With PBEsol+DMFT at 600 K, paramagnetic, we obtain for rhombohedral InCrB<sub>2</sub>O<sub>6</sub> in R-3 a largest instantaneous local moment along one axis by DMFT of 3.10 μB, a paramagnet's largest lasting local moment along one axis by DMFT of 3.0 μB and a gap of the paramagnet by DMFT of 3.2 eV. With PBEsol+DMFT at 600 K, paramagnetic, we obtain for orthorhombic TiNa<sub>2</sub>Cl<sub>4</sub> in Pbam a largest instantaneous local moment along one axis by DMFT of 2.07 μB, a paramagnet's largest lasting local moment along one axis by DMFT of 2.0 μB and a gap of the paramagnet by DMFT of 2.0 eV. With PBEsol+DMFT at 600 K, paramagnetic, we obtain for orthorhombic CrAlCa<sub>2</sub>O<sub>5</sub> in Ima2 a largest instantaneous local moment along one axis by DMFT of 3.03 μB, a paramagnet's largest lasting local moment along one axis by DMFT of 2.9 μB and a gap of the paramagnet by DMFT of 2.4 eV. With PBEsol+DMFT at 600 K, paramagnetic, we obtain for trigonal ZrMnBr<sub>6</sub> in P-31c a largest instantaneous local moment along one axis by DMFT of 4.86 μB, a paramagnet's largest lasting local moment along one axis by DMFT of 4.8 μB and a gap of the paramagnet by DMFT of 2.3 eV.